Computed values

We ran r²SCAN on Ga5Sb3Te3 (space group Pmm2) (on the lattice of Al5Sb3Te3) and found that its calculated minimum vertical band gap is 0.334 eV. When orthorhombic O4 Sr3 Zn1 (space group #65) is calculated with PBEsol, the lowest q = 0 optical phonon frequency ν_opt (minus sign if imaginary) is -86.00 cm⁻¹. We ran r²SCAN on monoclinic Pt1 S4 Sn1 (space group #10) and found that its G_VRH is 33.68 GPa, its aggregate Young's modulus Y (VRH) is 90.19 GPa, its isotropic Poisson ratio (VRH) is 0.339, its polycrystalline longitudinal sound velocity is 4.784 km/s, its isotropic aggregate VS is 2.361 km/s and its elastic Debye temperature θD is 289.5 K. When K2Mg2SbP (space group P4mm) (1 + 1 superlattice) is calculated with HSE06, the calculated energy band gap is 1.82 eV. We ran TASK on GaAlN2 (space group Pmmn) (-1% biaxial strain in the (100) plane) and found that its calculated minimum vertical band gap is 4.068 eV. When Mg2Zn3O5 (space group Imm2) is calculated with PBEsol, the orientationally averaged effective hole mass (harmonic average) is 1.207 mₑ, the G_VRH is 41.72 GPa, the aggregate Young's modulus Y (VRH) is 113.4 GPa, the isotropic Poisson ratio (VRH) is 0.359 and the polycrystalline longitudinal sound velocity is 6.442 km/s. When rhombohedral As2 Hf1 Zn1 (space group #166) is calculated with HSE06, the average volume per atom is 19.8 A^3/atom. When tetragonal Al3 Ru2 (space group #139) (+2% uniaxial deformation along [100], cell otherwise fixed) is calculated with r²SCAN (remark: without LO-TO splitting), the ω_max(Γ) is 412 cm⁻¹. We ran AK13 on monoclinic Au1 K1 P1 Rb1 (space group #11) and found that its me* is 0.49 mₑ. When tetragonal Al1 B1 Li2 Se4 (space group #82) is calculated with PBEsol, the orientationally averaged effective hole mass (harmonic average) is 0.438 mₑ, the G_VRH is 20.75 GPa, the aggregate Young's modulus Y (VRH) is 54.27 GPa, the elastic modulus C11 is 73.79 GPa and the elastic modulus C12 is 25.82 GPa. We ran r2SCAN+SOC on NbZrAg (space group I4mm) and found that its N(E) within ~0.2 eV of EF is 0.779 states/eV per atom and its avg. Fermi velocity vF is 3.678 10⁵ m/s. When CaZnSi (space group Imma) is calculated with SG4, the E_f is -0.36 eV per atom. When hexagonal Li1 Sb1 Sr1 (space group #187) (using the SrLiBi cell parameters) is calculated with GW (G₀W₀@r2SCAN), the calculated energy band gap is 1.13 eV. In the lab, unstrained Cu (Fm-3m) shows a resistivity of 1.67 μΩ cm (293 K, bulk) and an electron–phonon coupling constant of 0.13 (tunnelling). In the lab, unstrained Cu (fcc, Fm-3m) shows a resistivity of 1.7 μΩ cm (298 K). We ran PBEsol on fcc Cu (+1% [001] uniaxial strain) and found that its phonon contribution to the basal-plane electrical resistivity at 300 K is 1.658 μΩ-cm, its c-axis electron-phonon resistivity at 300 K is 1.651 μΩ-cm, its λep is 0.120 and its electron mean free path λ (300 K) is 40.87 nm. When GaAs (phase not stated) is measured, the band gap is 1.42 eV (298 K, direct, intrinsic). We ran r2SCAN50 on SC16 GaAs and found that its calculated energy band gap is 2.05 eV. When Zr2GaC (space group P63/mmc) is calculated with PBEsol, the compression modulus is 138 GPa.